Calculated properties

- clean AlN(10-10) slab, band of the umbrella of CH3 bonded to N (mixed with the antisymmetric deformation of CH3 bonded to N; 7 modes per cell) at the reacting site after the step Hf(NMe2)4 → Hf(NMe2)3* + NMe2*, 0.9 nm² per periodic cell: PBEsol (remark: not checked against measurements; the product may have lower forms; rough, from few k-points) infrared band strength per cell, summed over the two in-plane axes 72 km/mol
- CO on 1 ML OH-capped Si(111) (one OH atop each top Si), coverage 0.87 × 10¹⁴ cm⁻², molecular state: rev-vdW-DF2//r²SCAN+rVV10 (remark: not checked against measurements; an idealized termination) energy of adsorption, negative when adsorption is favorable -0.22 eV
- rutile tin dioxide, Cr(Sn) center, charge +2, spin 1, about C2v symmetry, nucleus: Sn with 6 O at 2.05 to 2.16 Å, 3.73 Å from the atom with the most spin, mean of 4 alike: PBEsol on HSE06 geometries (remark: the isotropic part lacks core polarization) Fermi contact term of the ¹¹⁹Sn hyperfine interaction -27.1 MHz, axial component b of the tin-119 hyperfine tensor (A∥ = A_iso + 2b) -1.61 MHz
- clean tantalum (110) surface, reaction OMe* → H2C=O* + H* (ligand's decomposition on a metal; following MeOH → OMe* + H), in-plane supercell area 1.23 nm²: RPBE//r²SCAN+rVV10 ΔE‡ 0.95 eV, reverse activation energy 1.07 eV